cubic LiNbTcBi (F-43m)
functional: r²SCANh
computed lowest direct bandgap: 1.59 eV
density ρ: 10.18 g/cc
decomposition energy (negative if stable): 366 meV/atom

tetragonal DyCuZnGa2 (I4mm)
functional: PBEsol
shear modulus μ: 43 GPa
elastic modulus (E): 112 GPa

tetragonal PtS (P42/mmc), temperature: 300
functional: Boltzmann equation in PET-MAD, on a structure that the potential relaxed and DFT didn't
coherence (tunnelling) conductivity normalised to total κL at 300 K (BTE, MLIP force constants): 0.21 %
four-phonon scattering fraction for heat-carrying phonons at 300 K (BTE, MLIP): 11.0 %
phonon mean free path at 50% cumulative lattice thermal conductivity at 300 K (BTE, machine-learning potential): 152.9 nm
MLIP lattice thermal conductivity in the a direction at 300 K from the phonon BTE: 62.40 W m⁻¹ K⁻¹
bb component of the lattice thermal conductivity tensor at 300 K (BTE with MLIP force constants): 62.40 W m⁻¹ K⁻¹
phonon thermal conductivity along the c axis at 300 K from the BTE with an ML potential: 54.38 W m⁻¹ K⁻¹

orthorhombic RbKSi6As6 (Pmc21)
functional: r²SCAN+rVV10
net spin moment: 0.00 μ_B/atom

monoclinic GeSiSe3 (C2/m)
functional: r²SCAN+rVV10
computed band gap Eg: 1.06 eV

rhombohedral ZnHfTaN3 (R3m)
functional: r²SCAN+rVV10
net spin moment: 0.00 μ_B/atom

triclinic Bi8Zr3Ti5O28 (P1)
functional: HSE06
net spin moment: 0.00 μ_B/atom

tetragonal Cd2GeSiAs4 (I-4)
functional: r²SCAN
ε∞ (r2SCAN): 12.62

tetragonal MnTi2O6 (P42/mnm)
functional: r²SCAN+U
volume per atom: 10.1 A^3/atom

tetragonal SnI2 (P42/mnm)
functional: r²SCAN
net spin moment: 0.00 μ_B/atom

trigonal Mn2Ru6N (P-3m1)
functional: r²SCAN
net spin moment: 0.00 μ_B/atom

orthorhombic YTaB4 (Pbam), (211) surface plane
functional: r²SCAN
work function Φ: 3.90 eV

CsInBiSb3 (Pnma), (103) surface
functional: r²SCAN+rVV10
surface energy γ: 0.50 J m-2

monoclinic ZnSb2 (P21/c), temperature: 300
functional: r²SCAN+rVV10
lattice thermal conductivity along the c axis at 300 K (BTE, r2SCAN): 9.02 W m⁻¹ K⁻¹

orthorhombic AlSi4C4N (Pmn21)
functional: r²SCAN+rVV10
net spin moment: 0.00 μ_B/atom

orthorhombic TiSnO4 (Cmm2)
functional: r²SCAN
computed lowest direct bandgap: 2.42 eV